Simulation summary

HSE06 on r²SCAN geometries run on amorphous indium zinc oxide with an atomic In:Zn ratio of 5:1, O atom (bonded to 3 In; to 4 In without the defect; 3.98 Å from the defect) at interstitial H (charge -1; as a hydroxyl; nearest metals In at 2.6 Å, In at 2.7 Å, In at 2.7 Å, In at 3.0 Å and In at 3.1 Å) (remark: such values missed their lab check; a learned potential made the glass; it may ionize in a larger cell; metals trap two of the electrons, and in HSE06 such forms are almost never as stable as charge +1; includes a lasting rearrangement of the glass) finished: electric quadrupole coupling constant C_Q of the O-17 nucleus = -3.05 MHz
LAK on r²SCAN geometries run on amorphous In-Ga-Zn oxide (In:Ga:Zn = 3:2:1), O atom (bonded to 3 In and 1 Ga; 2.81 Å from the defect) at an O vacancy (charge +2; the missing O was bonded to 2 In and 1 Ga; nearest metals Ga at 2.1 Å, In at 2.4 Å, In at 2.4 Å, In at 3.5 Å and Ga at 3.7 Å) (remark: such values missed their lab check; a learned potential made the glass; the sign means little, as η is near 1) finished: electric quadrupole coupling constant C_Q of the O-17 nucleus = -2.34 MHz
HSE06 on r²SCAN geometries run on amorphous indium gallium oxide with an atomic In:Ga ratio of 3:1, O atom (bonded to 4 In at 2.09 to 2.33 Å), non-defective cell, melt-quench realization 7 (remark: such values missed their lab check; a learned potential made the glass) finished: electric quadrupole coupling constant C_Q of the O-17 nucleus = -2.45 MHz
r2SCAN meta-GGA run on amorphous indium zinc oxide with an atomic In:Zn ratio of 1:3, O atom (bonded to 1 In and 4 Zn; 3.30 Å from the defect) at an O vacancy with one H 2.2 Å away (charge -1; as H on metal; the missing O was bonded to 1 In and 3 Zn; the metals nearest to the vacant site are Zn at 1.6 Å, In at 1.9 Å, Zn at 2.1 Å, Zn at 2.2 Å and Zn at 3.2 Å) (remark: such values missed their lab check; a learned potential made the glass; the structure isn't a minimum in HSE06; it may ionize in a larger cell; metals trap two of the electrons, and in HSE06 such forms are almost never as stable as charge +1) finished: electric quadrupole coupling constant C_Q of the O-17 nucleus = 1.92 MHz, EFG tensor asymmetry = 0.53
HSE06 on r²SCAN geometries run on amorphous indium zinc oxide with an atomic In:Zn ratio of 2:1, O atom (bonded to 4 Zn at 1.89 to 2.03 Å), non-defective cell, melt-quench realization 6 (remark: such values missed their lab check; a learned potential made the glass) finished: electric quadrupole coupling constant C_Q of the O-17 nucleus = 3.36 MHz
r2SCAN meta-GGA run on amorphous indium gallium oxide with an atomic In:Ga ratio of 1:1, O atom (bonded to 3 In at 2.08 to 2.13 Å), non-defective cell, melt-quench realization 7 (remark: such values missed their lab check; a learned potential made the glass) finished: electric quadrupole coupling constant C_Q of the O-17 nucleus = 5.99 MHz, EFG tensor asymmetry = 0.55
HSE06 on r²SCAN geometries run on amorphous InGaZnO4 (cooled at 3 K/ps), O atom (bonded to 1 In, 2 Ga and 1 Zn; 3.27 Å from the defect) at an O vacancy holding one H (charge -1; as H on metal; the missing O was bonded to 1 In, 1 Ga and 2 Zn; nearest metals Zn at 1.3 Å, Ga at 1.9 Å, Zn at 1.9 Å, In at 2.6 Å and Ga at 3.2 Å) (remark: such values missed their lab check; a learned potential made the glass; it may ionize in a larger cell; metals trap two of the electrons, and in HSE06 such forms are almost never as stable as charge +1) finished: electric quadrupole coupling constant C_Q of the O-17 nucleus = -1.75 MHz
LAK on r²SCAN geometries run on amorphous Ga2O3 (a-Ga2O3), O atom (bonded to 3 Ga; 3.37 Å from the defect) at an O vacancy holding one H (charge -1; as H on metal; the missing O was bonded to 3 Ga; nearest metals Ga at 1.7 Å, Ga at 1.7 Å, Ga at 2.0 Å, Ga at 3.3 Å and Ga at 3.3 Å) (remark: such values missed their lab check; a learned potential made the glass; metals trap two of the electrons) finished: electric quadrupole coupling constant C_Q of the O-17 nucleus = 5.79 MHz
HSE06 on r²SCAN geometries run on amorphous In-Ga-Zn oxide (In:Ga:Zn = 1:4:1), O atom (bonded to 3 Ga; 2.56 Å from the defect) at an O vacancy holding one H (charge +1; as H on metal; the missing O was bonded to 1 In, 1 Ga and 1 Zn; nearest metals Ga at 2.1 Å, Zn at 2.1 Å, In at 2.7 Å, Ga at 2.7 Å and Zn at 3.1 Å) (remark: such values missed their lab check; a learned potential made the glass) finished: electric quadrupole coupling constant C_Q of the O-17 nucleus = 4.23 MHz
HSE06 on r²SCAN geometries run on amorphous In-Ga-Zn oxide (In:Ga:Zn = 2:3:1), O atom (bonded to 1 In, 1 Ga and 1 Zn; 3.28 Å from the defect) at an O vacancy (charge 0; the missing O was bonded to 1 In and 2 Ga; nearest metals Ga at 1.5 Å, In at 1.9 Å, Ga at 2.4 Å, Ga at 3.3 Å and Ga at 3.7 Å) (remark: such values missed their lab check; a learned potential made the glass) finished: electric quadrupole coupling constant C_Q of the O-17 nucleus = 4.55 MHz
r2SCAN meta-GGA run on amorphous In-Zn oxide (In:Zn = 1:1), O atom (bonded to 2 In and 2 Zn at 1.99 to 2.17 Å), defect-free, quenched sample 6 (remark: such values missed their lab check; a learned potential made the glass; the sign means little, as η is near 1) finished: electric quadrupole coupling constant C_Q of the O-17 nucleus = -2.72 MHz, EFG tensor asymmetry = 0.98
LAK on r²SCAN geometries run on amorphous indium gallium oxide with an atomic In:Ga ratio of 2:1, O atom (bonded to 1 In and 2 Ga; 3.48 Å from the defect) at an O vacancy holding one H (charge -1; as H on metal; the missing O was bonded to 2 In and 1 Ga; nearest metals Ga at 1.6 Å, In at 1.9 Å, In at 2.4 Å, In at 3.1 Å and Ga at 3.1 Å) (remark: such values missed their lab check; a learned potential made the glass; metals trap two of the electrons, and in HSE06 such forms are almost never as stable as charge +1) finished: electric quadrupole coupling constant C_Q of the O-17 nucleus = 4.93 MHz
LAK on r²SCAN geometries run on amorphous In-Ga oxide (In:Ga = 1:2), O atom (bonded to 1 In and 2 Ga; 2.66 Å from the defect) at an O vacancy holding two H (charge 0; as two H on metals; the missing O was bonded to 2 In and 1 Ga; nearest metals Ga at 1.9 Å, Ga at 2.7 Å, In at 2.9 Å, Ga at 3.2 Å and In at 3.3 Å) (remark: such values missed their lab check; a learned potential made the glass) finished: electric quadrupole coupling constant C_Q of the O-17 nucleus = 4.78 MHz
r2SCAN meta-GGA run on amorphous gallium zinc oxide with an atomic Ga:Zn ratio of 1:5, O atom (bonded to 1 Ga and 2 Zn; 2.96 Å from the defect) at an O vacancy holding one H (charge +1; as H on metal; the missing O was bonded to 1 Ga and 3 Zn; nearest metals Ga at 1.7 Å, Zn at 2.0 Å, Zn at 2.3 Å, Zn at 2.4 Å and Zn at 3.4 Å) (remark: such values missed their lab check; a learned potential made the glass) finished: electric quadrupole coupling constant C_Q of the O-17 nucleus = 3.93 MHz, EFG tensor asymmetry = 0.06
r2SCAN meta-GGA run on amorphous 3:1:1 indium-gallium-zinc oxide, O atom (bonded to 1 In, 1 Ga and 1 Zn at 1.81 to 2.11 Å), non-defective cell, melt-quench realization 6 (remark: such values missed their lab check; a learned potential made the glass) finished: electric quadrupole coupling constant C_Q of the O-17 nucleus = 5.75 MHz, EFG tensor asymmetry = 0.41
HSE06 on r²SCAN geometries run on amorphous In-Ga-Zn oxide (In:Ga:Zn = 2:1:2), O atom (bonded to 2 Ga and 1 Zn; 3.27 Å from the defect) at interstitial H (charge +1; as a hydroxyl; nearest metals In at 2.6 Å, Zn at 2.7 Å, In at 2.7 Å, Ga at 2.7 Å and In at 3.0 Å) (remark: such values missed their lab check; a learned potential made the glass) finished: electric quadrupole coupling constant C_Q of the O-17 nucleus = 5.59 MHz